{"compound": "ZnO(101̄0) with a CaZn₂As₂(101̄1) overlayer", "method": "r2SCAN+rVV10", "work of separation [J/m²]": 1.13, "shortest distance across [Å]": 2.00, "interface dipole [eV]": -0.44}
{"compound": "1L BiOI/PtTe interface", "method": "r2SCAN+rVV10 with HSE06 band edges", "remark": "this method failed a lab check: a barrier's change between two contacts, against spectra", "hole barrier [eV]": 2.081}
{"compound": "P21/m Pt6Si5(001) on P-3m1 TiTe2(0001)", "method": "r2SCAN+rVV10", "work of separation [J/m²]": 0.90, "shortest distance across [Å]": 2.63, "contact potential [eV]": 0.16}
{"compound": "SiC(110) [F4̄3m] with a Nb₂O₅(100) overlayer", "method": "r2SCAN+rVV10", "work of separation [J/m²]": 2.01, "shortest distance across [Å]": 1.44, "interface dipole [eV]": 0.02}
{"compound": "CsS(011) with a Sc₂Te₃(001) overlayer", "method": "r2SCAN+rVV10", "work of separation [J/m²]": 0.45, "shortest distance across [Å]": 2.63, "interface dipole [eV]": 2.55}
{"compound": "Ag on 6H-SiC(0001)", "method": "r2SCAN", "interface energy [J/m²]": 2.15}
{"compound": "R-3m RbLuS2(10-14) on R-3m BaTiF6(01-12)", "method": "r2SCAN+rVV10 with HSE06 band edges", "valence offset (film less substrate) [eV]": 4.99, "conduction offset (film less substrate) [eV]": 1.58}
{"compound": "CaSi–Si(001) interface, with segregated H", "method": "r2SCAN with HSE06 band edges", "remark": "this method failed its lab check", "electron barrier [eV]": 0.60, "hole barrier [eV]": 0.52}